Calculated properties

LaMnO3 (Pnma)
functional: r2SCAN+U
closest Mn–O contact distance: 1.99 Å
closest La–O contact distance: 2.42 Å

zinc gallium sulfide (P-42m)
functional: r²SCAN
closest Ga–S contact distance: 2.29 Å
closest Zn–S contact distance: 2.33 Å

Ag3Bi3SnS8 (R-3m)
functional: r²SCAN
closest Sn–S contact distance: 2.60 Å
closest Ag–S contact distance: 2.76 Å
closest Bi–S contact distance: 2.82 Å

Ba2NiTe3O12 (R-3m)
functional: r2SCAN+U
closest Te–O contact distance: 1.85 Å
closest Ni–O contact distance: 2.04 Å
closest Ba–O contact distance: 2.80 Å

Sr2ScAlO5 (Ima2)
functional: r²SCAN
closest Al–O contact distance: 1.74 Å
closest Sc–O contact distance: 2.05 Å
closest Sr–O contact distance: 2.49 Å

Ca3AlAs3 (Pnma)
functional: r²SCAN
closest Al–As contact distance: 2.50 Å
closest Ca–As contact distance: 2.91 Å

Sn3As4 (P-43m)
functional: r2SCAN+rVV10
closest Sn–As contact distance: 2.64 Å

ZrRh (Cmcm)
functional: r²SCAN
closest Zr–Rh contact distance: 2.69 Å

Ta2O5 (Cm)
functional: r²SCAN
closest Ta–O contact distance: 1.85 Å

Bi3GaO6 (Cmc21)
functional: r²SCAN
closest Ga–O contact distance: 1.82 Å
closest Bi–O contact distance: 2.16 Å

Na2[B(OH)4]Cl (P4/nmm)
functional: r²SCAN
closest H–O contact distance: 0.97 Å
closest B–O contact distance: 1.48 Å
closest H–Cl contact distance: 2.29 Å
closest Na–O contact distance: 2.43 Å

Cs2LiLuCl6 (Fm-3m)
functional: r2SCAN+rVV10
closest Lu–Cl contact distance: 2.57 Å
closest Li–Cl contact distance: 2.58 Å
closest Cs–Cl contact distance: 3.64 Å

RbSmMgS3 (P21/m)
functional: r2SCAN+rVV10
closest Mg–S contact distance: 2.38 Å
closest Sm–S contact distance: 2.73 Å
closest Rb–S contact distance: 3.35 Å

Ba5SeS4 (Immm)
functional: r2SCAN+rVV10
closest Ba–S contact distance: 3.18 Å
closest Ba–Se contact distance: 3.22 Å

lanthanum(III) fluoride (P63cm)
functional: r²SCAN
closest La–F contact distance: 2.40 Å

Ca3AsBr3 (Pm-3m)
functional: r2SCAN+rVV10
closest Ca–As contact distance: 2.94 Å
closest Ca–Br contact distance: 2.94 Å

CaCrO4 (I41/amd)
functional: r²SCAN
closest Cr–O contact distance: 1.64 Å
closest Ca–O contact distance: 2.38 Å

SiTeS (P21/c)
functional: r2SCAN+rVV10
closest Si–S contact distance: 2.15 Å
closest Si–Te contact distance: 2.50 Å

SrMg2P2 (P-3m1)
functional: r²SCAN
closest Mg–P contact distance: 2.60 Å
closest Sr–P contact distance: 3.14 Å

HfSnO4 (I41md)
functional: r²SCAN
closest Hf–O contact distance: 2.07 Å
closest Sn–O contact distance: 2.07 Å

HfGeTe4 (Cmc21)
functional: r2SCAN+rVV10
closest Ge–Te contact distance: 2.68 Å
Te–Te nearest-neighbor distance: 2.74 Å
closest Hf–Ge contact distance: 2.83 Å

Ca2AsI (R-3m)
functional: r2SCAN+rVV10
closest Ca–As contact distance: 2.90 Å
closest Ca–I contact distance: 3.38 Å

SrCo(PO4)2 (C2/m)
functional: r2SCAN+U
closest P–O contact distance: 1.51 Å
closest Co–O contact distance: 1.81 Å
closest Sr–O contact distance: 2.58 Å

AgCuPtO4 (C2/m)
functional: r²SCAN
closest Cu–O contact distance: 1.89 Å
closest Pt–O contact distance: 2.02 Å
closest Ag–O contact distance: 2.20 Å

KRh2As2 (I4/mmm)
functional: r²SCAN
closest Rh–As contact distance: 2.43 Å
closest K–As contact distance: 3.45 Å

CsPt2Se3 (R-3m)
functional: r2SCAN+rVV10
closest Pt–Se contact distance: 2.45 Å
closest Cs–Pt contact distance: 3.55 Å

monocalcium ferrite (Pnma)
functional: r2SCAN+U
closest Fe–O contact distance: 2.00 Å
closest Ca–O contact distance: 2.35 Å

GaAl2(PO4)3 (C2)
functional: r²SCAN
closest P–O contact distance: 1.53 Å
closest Al–O contact distance: 1.74 Å
closest Ga–O contact distance: 1.82 Å

dodecacalcium hepta-aluminate (I-4)
functional: r²SCAN
closest Al–O contact distance: 1.72 Å
closest Ca–O contact distance: 2.13 Å

K8TiAs4 (Fd-3m)
functional: r2SCAN+rVV10
closest Ti–As contact distance: 2.55 Å
closest K–Ti contact distance: 3.29 Å
closest K–As contact distance: 3.43 Å

silver metaniobate (Cmcm)
functional: r²SCAN
closest Nb–O contact distance: 1.99 Å
closest Ag–O contact distance: 2.41 Å

Er2SiO4S (Cmce)
functional: r²SCAN
closest Si–O contact distance: 1.62 Å
closest Er–O contact distance: 2.22 Å
closest Er–S contact distance: 2.72 Å